Simulation summary

α-quartz SiO2 (space group P3221), Hf on Si's site next to S on O's site, charge +1, spin 1/2, about C1 symmetry, nucleus: Hf with 5 O at 1.89 to 2.54 Å and 1 S at 2.74 Å, part of the defect, 2.74 Å from the atom with the most spin / HSE06 / atomic spin population (Voronoi partitioning): -0.011 electrons / d-projected spin magnetization within the atom's PAW sphere: -0.008 electrons
ZnO with 4.17% of anion sites occupied by Se, in the layered hexagonal form held flat, Zn48O46Se2 supercell, zero stress / LDA (remark: not checked against measurements) / relative energy (wurtzite phase = 0): 158.6 meV per formula unit
NO/GaN(0001) with OH and H2O on the top-layer Ga atoms in a 3:1 ratio, undissociated, 0.95 molecules/nm² / RPBE-D3//r2SCAN+rVV10 (remark: not checked against measurements; the slab has an unscreened polarization field; the surface is metastable, as it has a lower form) / adsorption energy, defined as E(adsorbate/surface) − E(surface) − E(free adsorbate): -0.18 eV
IrO(CH2CHCHCH2)* dissociation to Ir(CH2CHCHCH2)* + O* at the (100) surface of iridium / harmonic transition-state theory on optB88-vdW//rev-vdW-DF2 (remark: the same calculation in rev-vdW-DF2 missed its lab check on barriers) / 200 °C forward rate constant, log10(k/s⁻¹): 5.9 / 300 °C forward rate constant, log10(k/s⁻¹): 7.1 / 400 °C forward rate constant, log10(k/s⁻¹): 7.9 / log10 of the reverse rate coefficient in s⁻¹ per surface site at 300 °C, for unit coverages of the reacting species: 5.7
gas-phase reaction CrO2Cl2 + HN(CH3)2 → CrO2(N(CH3)2)Cl + HCl / transition-state theory with Eckart tunneling on PBE0-D3(BJ)//ωB97X-D3(BJ) (remark: the same calculation in ωB97M-V missed its lab check on rates) / log₁₀ of the rate coefficient in cm³ molecule⁻¹ s⁻¹ at 100 °C in the high-pressure limit: -17.7 / log₁₀ of the rate coefficient in cm³ molecule⁻¹ s⁻¹ at 200 °C in the high-pressure limit: -17.0 / log₁₀ of the rate coefficient in cm³ molecule⁻¹ s⁻¹ at 300 °C in the high-pressure limit: -16.5 / log₁₀ of the rate coefficient in cm³ molecule⁻¹ s⁻¹ at 400 °C in the high-pressure limit: -16.2
β-Si3N4(0001) with 6.0 Si-H and 6.0 NH per nm², etch step (*N)2(*NH)SiH + HF(g) + NH3(g) → (*N)(*NH)SiHF + *NH + NH3(g) (HF breaking the Si-N back bond (to *N), with NH3 as the proton's relay), 1.50 nm² cell / RPBE//r2SCAN+rVV10 (remark: not checked against measurements) / total binding energy of the two coadsorbed reactants relative to the free molecules and surface (negative if bound): -0.57 eV / E_rxn (non-interacting products minus non-interacting reactants): 0.58 eV / ΔE on going from isolated reactants to isolated products at the preferred site among those tested: -0.15 eV / energy of the adsorbed products relative to the separated reactants: 0.51 eV
In-Ga-Zn oxide (amorphous, 5:1:6 metal atomic ratio), O atom (bonded to 1 In and 3 Zn; 3.97 Å from the defect) at interstitial H (charge +1; as a hydroxyl; nearest metals Zn at 2.4 Å, Ga at 2.6 Å, Zn at 2.6 Å, Zn at 2.7 Å and In at 2.8 Å) / HSE06 on r2SCAN geometries (remark: such values missed their lab check; a learned potential made the glass) / ¹⁷O C_Q: -2.41 MHz
Ni3Al (trinickel aluminide) (space group Pm-3m), Br_i migration, bromine kicking out lattice Ni, top saddle of the three-dimensional diffusion network, Br next to 5 Ni and 2 Al, host Ni pushed off their sites / r²SCAN (remark: run without spin, though r2SCAN would give the crystal moments) / d_min(Br-Ni): 2.09 Å / d_min(Br-Al): 2.71 Å / off-centre distance of bromine from the closest ideal nickel site (vacated): 0.89 Å
H-covered Si0.5Ge0.5(100) surface (2×1, 1 H on each dimer atom), etch step (*Ge)2(*SiH)Ge• + CF3I(g) → (*Ge)2(*SiH)GeI + CF3(g) (the dangling bond taking I from CF3I), computational cell spanning 1.22 nm² in the surface plane / r2SCAN+rVV10 (remark: one random arrangement of the alloy) / r(Ge–I) (newly formed bond, product): 2.56 Å
monoclinic hafnium oxide, Ca–vacancy complex (Ca_Hf–v_O), charge -1, spin 1/2, on the O site with 3 Hf at a mean 2.08 Å, about C1 symmetry, nucleus: O with 3 Hf at 2.09 to 2.22 Å and 1 Ca at 2.33 Å, 4.52 Å from the atom with the most spin / HSE06 / isotropic ¹⁷O hyperfine constant A_iso: -6.92 MHz / ¹⁷O anisotropic hfi parameter (A∥ − a)/2: -2.94 MHz / quadrupolar coupling constant χ of oxygen-17: 2.10 MHz / EFG asymmetry (V_xx − V_yy)/V_zz: 0.07 / atomic spin population (Voronoi partitioning): 0.037 electrons / s contribution to the site's PAW-sphere spin magnetisation: 0.001 electrons
Si2Cl6* → 2 SiCl3* step on the Ni/Si-terminated NiSi(111) surface at a precoverage of 1.7 CH2CHCH2 per nm², 1.16 nm² of surface per periodic cell / rev-vdW-DF2 (remark: this method missed its lab check on clean surfaces' barriers; the layer rearranges into a higher form than its reference, and a lower one may exist; DFT didn't follow the whole path) / E_a from the adsorbed reactant: 1.15 eV / TS energy vs. gas-phase reactant: 0.52 eV
CCCC(C)O* → CCCCC* + O* step on the (001) face of Al/Cu-terminated η2-CuAl, indexed with b < c < a / optB88-vdW//rev-vdW-DF2 (remark: not checked against measurements; the surface itself rearranges) / energy of reaction with all species adsorbed separately: -0.97 eV
bare rutile TiO2(110), ordered monolayer of the amine C4H11N (R-NH2 → RNH2*, R = butyl), 5.23 molecules per nm², 2 per cell / r2SCAN+rVV10 on rev-vdW-DF2 geometries (remark: this kind of calculation missed its lab check; sensitive to the slab's thickness; such changes were mostly too negative; not every molecule is bonded to the surface) / work function change upon coating (vacuum level shift, no band bending): -1.83 eV
In-Zn-O in the amorphous phase (In:Zn at. ratio 1:2), O atom (bonded to 2 In and 2 Zn; 2.84 Å from the defect) at an O vacancy with one H 2.4 Å away (charge -1; as H on metal; the missing O was bonded to 2 In and 2 Zn; the metals nearest to the vacant site are In at 1.8 Å, Zn at 2.2 Å, In at 2.4 Å, Zn at 2.4 Å and Zn at 3.5 Å) / LAK on r2SCAN geometries (remark: such values missed their lab check; a learned potential made the glass; it may ionize in a larger cell; metals trap two of the electrons, and in HSE06 such forms are almost never as stable as charge +1) / ¹⁷O C_Q: -2.02 MHz
4H-silicon carbide, complex formed by a vanadium substitutional on Si and a C self-interstitial, 4H polytype, charge +1, spin 1, on the quasi-cubic site of Si, about C3v symmetry, nucleus: C with 4 Si at 1.85 to 1.89 Å, 3.89 Å from the atom with the most spin, mean of 6 alike / HSE06 (remark: the ground state is unsure) / principal ¹³C hyperfine coupling constant of smallest magnitude: 2.83 MHz / ¹³C hyperfine tensor eigenvalue with the second-largest absolute value: 2.96 MHz / principal ¹³C hyperfine coupling constant of largest magnitude: 5.17 MHz / core polarisation term of the ¹³C isotropic HFCC: -0.57 MHz
reaction of SiF3-SiF3 with H2O in water breaking the Si-Si bond (Si cluster model), 3 additional explicit water molecules, pure water, associative mechanism / ωB97M-V/SMD//B3LYP-D4 (remark: this method missed its lab check) / electronic energy of the reactant complex relative to the isolated reactants: -60.4 kJ mol⁻¹ / electronic energy of the first transition state relative to the separated reactants (2 Si-O bonds form): -49.0 kJ/mol / electronic energy of formation of the first intermediate (adduct) from the isolated reactants: -92.5 kJ mol⁻¹ / electronic energy of TS2 (Si-O bond cleavage and H transfer) relative to the separated reactants: -67.2 kJ mol⁻¹ / E_elec rel. to isolated reactants (2nd intermediate, adduct): -84.7 kJ mol⁻¹ / electronic energy of the third transition state relative to the separated reactants (Si-Si breaks): -35.5 kJ/mol
an extra Sr atom in porous organosilicate glass (SiCOH) with two methyl groups to three Si, charge 0, mean over cells' lowest sites / r²SCAN (remark: this method missed its lab check; the glass is a bond-switching model) / distance from Sr to its nearest neighbor: 2.25 Å
bare Ru(0001) surface, Cl atom (bonded to P) of intact adsorbed PCl3, at a coverage of 0.99/nm² / PBEsol ΔSCF on r2SCAN+rVV10 geometries (remark: its lab check passed, but had no case like this; at best metastable, as a reacted form is lower) / Cl 2p3/2 BE (vs. E_F, one-point calibration to experiment): 199.04 eV
a single Ni adatom on Ta(110) under 1.5% of biaxial compression / transition-state theory on r2SCAN+rVV10 (remark: not checked against measurements) / jump rate per path along the easiest diffusion direction at 25 °C: 22000 s⁻¹ / jump rate per path along the easiest diffusion direction at 100 °C: 870000 s⁻¹ / jump rate per path along the easiest diffusion direction at 250 °C: 5.6e+07 s⁻¹ / jump rate per path along the easiest diffusion direction at 400 °C: 5.7e+08 s⁻¹
amorphous In-Ga-Zn oxide (In:Ga:Zn = 1:1:2), O atom (neighbours Ga at 1.85 Å (which has 4 O), Ga at 1.87 Å (4 O), Zn at 1.89 Å (4 O); 3.71 Å from the defect) at an O vacancy (charge 0; the missing O was bonded to 2 Ga and 1 Zn; nearest metals Zn at 1.5 Å, Ga at 1.8 Å, Ga at 2.1 Å, Zn at 3.1 Å and Zn at 3.3 Å) / LAK with a full core hole on r2SCAN geometries (remark: such values missed their lab check; a learned potential made the glass; includes a lasting rearrangement of the glass) / O K-edge XAS onset shift vs. the same atom in the defect-free structure: -0.05 eV / shift of the intensity-weighted mean energy of the O K-edge absorption vs. the same atom with the defect absent: 0.39 eV
Ti in place of an interfacial Al atom in the NiAl(110)/Ru(0001) coincidence cell, one solute atom per 0.93 nm², with Ru strained -0.2% and -2.2% to fit a 8:15 surface-cell match at 30° rotation / r²SCAN (remark: not checked against measurements; an idealized interface, with no sites tried inside the Ru; the conductor would break within itself first) / free surface segregation energy, bulk NiAl substitutional site → NiAl fracture surface (negative when surface-bound): -0.16 eV
Ge (germanium), Bi–vacancy pair (E center) (Bi_Ge–v_Ge), at the measured lattice, charge -2, spin 1/2, about Cs symmetry, nucleus: Ge with 4 Ge at 2.45 to 2.48 Å, 4.26 Å from the atom with the most spin, mean of 2 alike / HSE06 (remark: probably depends on the cell's size; sensitive to the k-mesh; the isotropic part lacks core polarization) / ⁷³Ge principal hyperfine coupling constant of smallest magnitude: -4.85 MHz / ⁷³Ge A-tensor principal component (second largest in magnitude): -5.09 MHz / ⁷³Ge A-tensor eigenvalue of largest magnitude: -11.0 MHz
a-HfO2 on a-SiO2, Si atom (bonded to 1 H at 1.47 Å and 3 O at 1.60 to 1.64 Å; bonded to the added H; 1.3 Å into the amorphous SiO2 from the interface) at an O vacancy with added 2 H (charge 0; 0.6 Å into the amorphous HfO2 from the interface) in a stack / PBEsol ΔSCF on HSE06 geometries (remark: atoms' shifts narrowly missed their lab check; one small model of the interface; includes a wider rearrangement of the stack; the frozen core made Si's shifts 12% too large in test molecules) / defect-induced shift in the Si 2p binding energy of the same atom: 0.07 eV / Si 2p core-level shift in the initial-state approximation, with respect to the same atom in the absence of the defect: 0.24 eV / core-hole screening contribution to the Si 2p shift with respect to the same atom in the absence of the defect: -0.17 eV
bare Rh(111) surface, surface Rh atom (bonded to H and 9 Rh, and to C of the adsorbate; 0.2 Å above the adsorbate-free surface's top heavy atom) beside the adsorbed product of the step OMe* → H2C=O* + H* (earlier: OMe is adsorbed alone), at a coverage of 1.01/nm² / r2SCAN on r2SCAN+rVV10 geometries (remark: the product may have lower forms) / Bader atomic charge q(Rh) in the electronic ground state: 0.08 e / atoms-in-molecules (AIM) charge on Rh with the core vacancy present and its charge counted: -0.04 e